PBEsol on HSE06 geometries predicts that a hydrogen interstitial adjacent to a vacancy on the silicon sublattice (H<sub>i</sub>–V<sub>Si</sub>) in 3C-carborundum (3C polytype, -1 charge state, S = 1, approximately C_3v symmetry) (remark: such values missed their lab check; not corrected for spin contamination) has a spin-spin contribution to the zero-field splitting D of 1724 MHz and a magnitude of the transverse zero-field splitting from dipolar spin-spin coupling alone of 0.00 MHz.

PBEsol on r2SCAN geometries gives S on N's site at the I2 stacking fault on (0001) in InN in P63mc (charge +1) (remark: not checked against measurements) a dopant segregation energy at the site closest to the fault plane, taken from the side of the polar fault with the lower dopant energy, negative values meaning segregation is favored of 0.004 eV and a dopant segregation energy at the most favorable site near the fault, taken from the side of the polar fault with the lower dopant energy, negative values meaning segregation is favored of -0.019 eV.

scalar-relativistic r2SCAN gives a pair of neutral P and Hg atoms in vacuum (most stable electronic state found) an E<sub>HOMO</sub> at R = 0.25 Å of -3.79 eV, an E<sub>HOMO</sub> at R = 0.3 Å of -3.74 eV, an E<sub>HOMO</sub> at R = 0.35 Å of -3.04 eV, an E<sub>HOMO</sub> at R = 0.4 Å of -2.54 eV, an E<sub>HOMO</sub> at R = 0.45 Å of -2.23 eV and an E<sub>HOMO</sub> at R = 0.5 Å of -2.06 eV.

r²SCAN gives zinc at the hafnium position (Zn<sub>Hf</sub>) in hafnium zirconate in Pc (-2 charge state, polar o-phase, Hf and Zr ordered on alternate (001) planes) (remark: such values missed their lab check) an initial-state O 1s core-level shift ΔE<sub>B</sub> with respect to the perfect crystal for the atom at 2.0 Å from the defect centre of -0.49 eV, an O 1s core-electron binding energy shift ΔCEBE referenced to defect-free bulk (initial-state model, mean of 2 atoms at a distance of 2.1 Å from the defect centre) of -0.52 eV, an initial-state O 1s core-level shift ΔE<sub>B</sub> with respect to the perfect crystal for the atom at 2.2 Å from the defect centre of -0.49 eV, an initial-state O 1s core-level shift ΔE<sub>B</sub> with respect to the perfect crystal for the atom at 2.3 Å from the defect centre of -0.62 eV, an initial-state O 1s core-level shift ΔE<sub>B</sub> with respect to the perfect crystal for the atom at 2.4 Å from the defect centre of -0.76 eV and an initial-state O 1s core-level shift ΔE<sub>B</sub> with respect to the perfect crystal for the atom at 2.6 Å from the defect centre of -0.66 eV.

RPBE//rev-vdW-DF2 gives the reaction CuCl* → Cu* + Cl* on Al-terminated θ-CuAl2(001) precovered with 2.7 Al per nm² (surface cell area 1.46 nm²) (remark: the saddle has no imaginary mode on a rigid slab) an activation energy of the reverse reaction from the separately adsorbed products of 0.43 eV and an E<sub>TS</sub> relative to the gas-phase reactant of -3.22 eV.

LC-ωPBE-D3(BJ)/SMD//B3LYP-D4 with no outer waters predicts that the aqueous equilibrium [Ni(H2O)6]²⁺ + Br⁻ ⇌ [NiBr(H2O)5]⁺ + H2O (remark: the same calculation in ωB97M-V/SMD missed its lab check; the method's mean absolute error on like measurements is 8.8 log units) has a log10 of the association constant at 25 °C of 7.5.

r²SCAN predicts that polar orthorhombic Hf<sub>0.5</sub>Zr<sub>0.5</sub>O<sub>2</sub> (space group Pca2₁) ((001) film, +3% biaxial strain, Hf<sub>16</sub>Zr<sub>16</sub>O<sub>64</sub> SQS cell, homogeneous polarization switching via Pbcm with O crossing the cation planes) (remark: the same calculation in r2SCAN+rVV10 missed its lab check; real films switch at far lower fields) has a homogeneous-switching coercive field from the path's steepest slope, forward of 16.1 MV/cm and a theoretical intrinsic coercivity from the steepest slope of the polarization-reversal path, backward of 16.2 MV/cm.

r2SCAN ΔSCF on r2SCAN+rVV10 geometries gives a C atom (in C2H5S; bonded to 3 H and C) of reacted EtSH (split into C2H5S (on Rh) and H (on Rh)) on bare (111)-oriented rhodium surface (1.01 nm⁻² coverage) (remark: its lab check passed, but had no case like this; other products may be lower) a BE(C 1s) relative to the Fermi edge with single-line experimental calibration of 284.90 eV.

ωB97M-V/SMD//B3LYP-D4 with 12 explicit outer waters predicts that [Ta(C<sub>7</sub>H<sub>3</sub>NO<sub>4</sub>)(OH)<sub>3</sub>(H<sub>2</sub>O)](aq) (pentagonal bipyramidal, singlet, ligand bound by 2 carboxyl O and 1 ring N; ligand, in any protonation state: dipicolinate) has a total outer-water charge (IAO) of 0.12 e.

r2SCAN+rVV10 predicts that tetragonal P42/nmc HfO<sub>2</sub> with Gd substituting 12.5% of the cation sites and charge-compensating vacancies on 3.12% of the O sites (on a (001) polar-phase template at +2% epitaxial strain, in its own energetically favored orientation, one Hf<sub>28</sub>Gd<sub>4</sub>O<sub>62</sub> quasirandom configuration) (remark: not checked against measurements; the tetragonal cell is distorted, and is tetragonal only on average; 4f levels left out) has a calculated bandgap (counting any defect levels) of 4.68 eV.

r2SCAN + dilute-defect thermodynamics predicts that LuSi in Cmcm (0.2 at.% excess Lu) (remark: this method missed its lab check on diffusion in compounds) has an effective diffusion activation energy along [100] at 300 °C, Lu vacancy mechanism, sum of formation and migration energies of 6.11 eV, a total effective activation energy Q<sub>a</sub> for diffusion parallel to the a axis by the Lu antisite/vacancy defect pair at 300 °C, sum of formation and migration terms of 3.54 eV, an E<sub>a</sub>,eff(Lu_i, ∥a, 300 °C), formation plus migration of 5.94 eV and an E<sub>a</sub>,eff(Si_i, ∥a, 300 °C), formation plus migration of 6.59 eV.

r2SCAN+rVV10 gives the reaction RuCp2 → Ru(C5H5)* + C5H5* (RuCp2 = bis(cyclopentadienyl)ruthenium) on amorphous HfO2 with 6.7 OH per nm² (1.19 nm² cell) (remark: crowded by its periodic images; one patch of a glass that a learned potential made; the saddle covers only part of the step; the saddle may be that of another motion) a d<sub>TS</sub>(Ru–O) of the bond formed in the reaction of 2.11 Å, a d<sub>TS</sub>(C–Hf) of the bond formed in the reaction of 2.66 Å, a Ru-C interatomic distance at the TS geometry (min. of 5 bonds broken in the reaction) of 2.96 Å, a longest ruthenium–carbon distance in the transition state among the 5 such bonds broken in the reaction of 4.95 Å and a minimum possible magnitude of the transition state's imaginary frequency of 46 cm^-1.

RPBE on r2SCAN geometries gives a cobalt interstitial (Co<sub>i</sub>) in niobium mononitride in P-6m2 (remark: not checked against measurements) a heat of solution of Co from bulk cobalt of 5.73 eV.

harmonic transition-state theory on rev-vdW-DF2 gives the reaction Ir(acac)(CO)2* → Ir(acac)(CO)* + CO* on Ir(111) (acac: acetylacetonate) (remark: this method missed its lab check on barriers) a log10(k<sub>1</sub>/s⁻¹), forward step, T = 200 °C of 7.6, a log10(k<sub>1</sub>/s⁻¹), forward step, T = 300 °C of 8.3, a log10(k<sub>1</sub>/s⁻¹), forward step, T = 400 °C of 8.8, a common logarithm of the rate constant of the back reaction in s⁻¹ per site, at 300 °C and unit coverages of 7.1 and a log10 of the reactive sticking probability at 300 °C of 0.0.

transition-state theory on r2SCAN+rVV10 gives the reaction BuSH → SBu* + H* (by S-H scission, opening one of the surface's Si-O bonds; BuSH = butanethiol) on a-SiO<sub>2</sub> surface terminated by 4.1 Si-CH<sub>3</sub> nm⁻² (1.45 nm² supercell, gas pressure 10 Pa) (remark: this method missed its lab check on sticking probabilities; may include the release of crowding strain; one patch of a glass that a learned potential made; the slab may have a lower form) an Arrhenius activation energy of the surface reaction starting from the adsorbed state at 250 °C of 1.16 eV, a log10(A / s⁻¹) for the reaction from the adsorbed state at 250 °C of 11.6, a log10 of the rate constant from the adsorbed state in s⁻¹ at 250 °C of 0.5, a log10 of the back-reaction rate constant in s⁻¹ at 250 °C of 5.8 and a log10 of the forward rate per site in s⁻¹ at 250 °C, ignoring the reverse reaction of -7.5.

ωB97X-D3(BJ) gives gaseous SiMe2Cl2⁻ (doublet, anion of: dichlorodimethylsilane) (remark: the ion is at best metastable) a Hirshfeld charge q(Si) of 0.15 e, a stockholder (Hirshfeld) charge on each methyl ligand of -0.19 e, a Hirshfeld charge per Cl atom of -0.38 e, a Si Hirshfeld spin population of 0.60, a Hirshfeld spin population on each methyl ligand of 0.05 and a Hirshfeld spin population ρ<sub>spin</sub> of each Cl of 0.15.

TASK on r2SCAN+rVV10 geometries gives the IrAl(110)/w-AlN(0001)/IrAl(110) heterostructure under short-circuit boundary conditions (ferroelectric: 8 cation layers, single domain, electrodes: CsCl-type IrAl strained to the ferroelectric, interfaces: abrupt) (remark: the same calculation in HSE06 missed its lab check; the electrode is strained by up to 5.8%; sensitive to the k-mesh) an electron Schottky barrier height with polarization pointing away from the interface of 3.92 eV, a Schottky barrier for electrons Φ<sub>Bn</sub> (P toward the contact) of 3.96 eV, a φ<sub>Bp</sub> at the interface where P points from the electrode into the film of 2.10 eV and a Φ<sub>p</sub> (P pointing toward the interface) of 2.05 eV.

RPBE-D3//r2SCAN+rVV10 gives O<sub>3</sub> adsorbed on a bare amorphous InGaZnO<sub>4</sub> slab (0.86 intact molecules per nm²) (remark: not checked against measurements; the gap nearly closes, so it's sensitive to the cell and method; one small patch, and a learned potential made the glass) an E<sub>ads</sub> (negative for stable adsorption) of -0.60 eV.

r2SCAN+rVV10//rev-vdW-DF2 gives SiH<sub>2</sub>F<sub>2</sub>(ads) → SiH<sub>2</sub>F(ads) + F(ads) on Si-terminated RhSi(011) (MnP type, axes b < a < c) (remark: not checked against measurements) a reaction energy for separately adsorbed reactants and products of -0.99 eV.

ωB97X-D3(BJ) gives RhH(CO)<sub>3</sub> + SiH<sub>2</sub>Cl<sub>2</sub> → RhH<sub>2</sub>(SiHCl<sub>2</sub>)(CO)<sub>3</sub> (gas phase, oxidative addition) a q(Rh) (Hirshfeld, product) of 0.17 e.

PBE0-D3(BJ) gives gaseous AlH2Me a dipole moment of 0.75 D, an energy of the highest-lying occupied molecular orbital of -8.09 eV, a calculated ε<sub>LUMO</sub> − ε<sub>HOMO</sub> of 6.76 eV, a ZPVE of 125.3 kJ/mol, a S°(298 K) of 263 J/(mol K) and a wavenumber of the strongest IR-active mode in the harmonic approximation of 1903 cm^-1.

r2SCAN on HSE06 geometries predicts that Ge on Si's site next to interstitial Si in diamond cubic Si in Fd-3m (charge +1, spin 1/2, about Cs symmetry, nucleus: Ge with 4 Si at 2.39 to 2.43 Å, part of the defect, 3.09 Å from the atom with the most spin) (remark: this charge is never the stable one) has a spin-up minus spin-down electron count in the atom's Voronoi cell of 0.014 electrons.

harmonic transition-state theory on rev-vdW-DF2 predicts that the reaction ring-C6* → chain-C6* on Si-terminated CoSi2(111) (chain-C6: a chain of bare carbon atoms, ring-C6: a ring of bare carbon atoms) (remark: this method missed its lab check on barriers) has a log10(k<sub>1</sub>/s⁻¹), forward step, T = 200 °C of 7.3, a log10(k<sub>1</sub>/s⁻¹), forward step, T = 300 °C of 8.3 and a log10(k<sub>1</sub>/s⁻¹), forward step, T = 400 °C of 9.1.

r2SCAN + Kubo-Greenwood on PBEsol geometries gives randomly located hydrogen interstitial defects (H_i) in cobalt metal in P6<sub>3</sub>/mmc (3.1 per 100 host sites, ferromagnetic initial configuration, static lattice, directionally averaged, two-current model) (remark: not checked against measurements; the extrapolation to zero broadening is over 20% unsure; may be somewhat high, as the method gives the perfect crystal a resistivity too; spin mixing could raise it; functionals differ widely on it; this functional tends to overestimate metals' moments) a residual electrical resistivity of 5.4 uOhm cm and a ρ<sub>res</sub>/c (c = defect concentration) of 1.7 μΩ cm per % of sites.

HSE gives tetragonal (P42/nmc) ZrO2 with Al on 6.25% of the cation sites, Si on 3.12% of the cation sites and compensating vacancies on 1.56% of the O sites (stress-free, one quasi-random Zr29Al2SiO63 cell) (remark: not checked against measurements; the tetragonal cell is distorted, and is tetragonal only on average) a calculated bandgap (counting any defect levels) of 5.59 eV.

DD-r2SCAN predicts that a hydrogen interstitial adjacent to silicon at the lanthanum position (H<sub>i</sub>–Si<sub>La</sub>) in hexagonal lanthanum(III) oxide (lowest-energy configuration for each charge state) (remark: not checked against measurements) has a lowest of the three principal elastic dipole components, charge -2, Fermi level pinned to the VBM (positive = lattice dilation) of 2.2 eV, an intermediate principal component of the defect elastic dipole in charge state -2, Fermi energy at the valence-band maximum, positive for a defect that expands the host of 5.4 eV and a largest principal elastic dipole component, q = -2, Fermi level referenced to and set at the VBM (positive sign for lattice dilation) of 11.0 eV.

r²SCAN gives an O atom (neighbours Ga at 1.88 Å (which has 4 O), Ga at 1.88 Å (4 O), Ga at 1.97 Å (4 O); 2.52 Å from the defect) at an O vacancy holding one H (charge +1; as H on metal; the missing O was bonded to 3 Ga; nearest metals Ga at 1.7 Å, Ga at 1.9 Å, Ga at 2.5 Å, Ga at 3.1 Å and Ga at 3.5 Å) in am-Ga<sub>2</sub>O<sub>3</sub> (remark: such values missed their lab check; a learned potential made the glass) a NQCC C_Q for ¹⁷O of 6.88 MHz and a η<sub>Q</sub> of 0.26.

HSE06 (relaxed in HSE06) gives a single N<sub>2</sub> molecule in an interstitial position in amorphous 1:2 Ga-Zn oxide (next to a cavity, relaxed structure at charge 0: N<sub>2</sub> molecule bound to Zn through one N at 2.47 Å, other N not metal-bound, E<sub>F</sub> at CBM, vs. N<sub>2</sub>(g)) (remark: a learned potential made the glass; not checked against measurements; without dispersion; one site in one model) a formation energy in charge state 0 of 0.98 eV.

r2SCAN+rVV10 gives the reaction HfCp(NMe2)3 → C11H22HfN3* + H* (by C-H scission; HfCp(NMe2)3 = (cyclopentadienyl)tris(dimethylamido)hafnium) at a full inhibitor layer of acetic acid (bound by AcOH → C2H3O2* + ½ H2; 6.7 per nm²), less one molecule per cell, on Cu (111), bare (1.48 nm² supercell) (remark: not checked against measurements; a product has no bond to the surface, and might desorb) a reaction energy to the adsorbed products, relative to the separated reactants of 0.15 eV.

rev-vdW-DF2 gives the reaction SiBr2CH3* → SiBrCH3* + Br* on Si-terminated tetragonal WSi2(112) (remark: this method missed its lab check; no saddle, as the path falls straight to the products) a top of the proposed energy profile, referenced to the adsorbed reactant of 0.36 eV.

ωB97M-V//ωB97X-D3(BJ) gives gaseous AlEtCl (name: chloro(ethyl)aluminium) (remark: not checked against measurements) an ionization energy without geometry relaxation of 7.52 eV, a VEA of 1.16 eV, an EA_adiab of 1.61 eV and an anion VDE of 1.90 eV.

LDA predicts that rutile TiO2 with 2 Ga for Ti and 1 O vacancy in 12 formula units (lowest arrangement found, stress-free, space group Pmm2, the ideal rutile cell's axes a ≤ b) (remark: not checked against measurements; the cell is polar, so this may be a frozen ferroelectric's response; undoped rutile TiO2 comes out much too soft; includes local shifts around the defects) has an ionic polarisation (point-charge model, formal valences) of 1.9 μC cm⁻².